First-principles data

Calculations on the gas-phase ligand-exchange reaction In(CH3)3 + Si2H6 → InH(CH3)2 + CH3SiH2SiH3 with CCSD(T)//ωB97X-D3(BJ) (remark: not checked against measurements; its basis overbinds saddles with such heavy atoms, so the barrier is probably too low) yield an activation enthalpy at 298 K (from separated reactants, singlet path) of 113.4 kJ/mol.
With PBE0-D3(BJ), we obtain for the gas-phase reaction ZnH(nPr) → ZnH2 + propene (remark: not checked against measurements) an activation enthalpy at 298 K (one step) of 171.2 kJ/mol and an activation entropy at 298 K and 1 bar (one step) of -9 J/(mol K).
With r2SCAN-D4//PBE0-D3(BJ), we obtain for the gas-phase reaction BH2Ph → BH + C6H6 (remark: not checked against measurements; the saddle lies below the separated products) an activation enthalpy at 298 K (one step) of 393.5 kJ/mol.
With r2SCAN-D4//ωB97X-D3(BJ), we obtain for the gas-phase conversion of SiHCl3 to SiH3SiHCl2 via silylation by Si2H6 with release of SiH3Cl (remark: not checked against measurements) an activation enthalpy at 298 K (from separated reactants, singlet path) of 228.9 kJ/mol.
With ωB97M-V//PBE0-D3(BJ), we obtain for the gas-phase reaction GaH2(NiPr2) → GaH2(NHiPr) + propene (remark: not checked against measurements) an activation enthalpy at 298 K (one step) of 289.4 kJ/mol, a Gibbs energy of activation at 298 K and 1 bar (one step) of 287 kJ/mol, a Gibbs energy of activation at 500 K and 1 bar (one step) of 286 kJ/mol and a Gibbs energy of activation at 700 K and 1 bar (one step) of 285 kJ/mol.
With PBE0-D3(BJ), we obtain for the gas-phase reaction Zn(acac)2 + HF → ZnF(acac) + Hacac (acac: acetylacetonato) (remark: not checked against measurements; the saddle lies below the separated products; the barrier from the reactants' complex may be much higher) an activation enthalpy at 298 K (one step, from separated reactants) of 3.2 kJ/mol and an activation entropy at 298 K and 1 bar (one step, from separated reactants) of -130 J/(mol K).
With PBE0-D3(BJ)//ωB97X-D3(BJ), we obtain for the gas-phase reaction Hf(N(CH3)2)4 + SiH3NHSiH3 → Hf(N(SiH3)2)(N(CH3)2)3 + HN(CH3)2 (second reactant: a molecular model of an imide bridge; surface modeled: silicon nitride) (remark: not checked against measurements) an activation enthalpy at 298 K (from separated reactants, singlet path) of -19.4 kJ/mol.
Calculations on the gas-phase ligand exchange Al(CH3CH(CH3)O)(CH3)2 + Si2H6 → AlH(CH3CH(CH3)O)(CH3) + CH3SiH2SiH3 with ωB97M-V//ωB97X-D3(BJ) (remark: not checked against measurements) yield an activation enthalpy at 298 K (from separated reactants, singlet path) of 98.0 kJ/mol.